First-principles data

Formula  System  Theory  Remark  Result
a-SiO₂ surface, OH coverage 4.1 nm⁻²  reaction O-SiCl3* + H2O → O-SiCl2(OH)* + HCl (co-reactant's ligand exchange; following O-H* + SiCl4 → O-SiCl3* + HCl; the grafted Si is bonded to one O of the surface), surface cell area 1.45 nm²  ωB97M-V//r2SCAN+rVV10  r2SCAN+rVV10 missed its lab check on barriers; a higher saddle may lie on the way; one patch of a glass that a learned potential made  activation energy from the adsorbed state 0.87 eV; transition state energy with respect to the isolated reactants 0.35 eV; ΔE‡_rev (adsorbed products) 0.81 eV
Si(111), with one H on each top Si atom  etch step (*Si)SiHF2 → *SiH + SiF2(g) (SiF2 leaving), 1.15 nm² cell  RPBE//r2SCAN+rVV10  r2SCAN+rVV10 missed its lab check on barriers  activation barrier 2.17 eV; barrier for the reverse step, starting from the adsorbed products 0.90 eV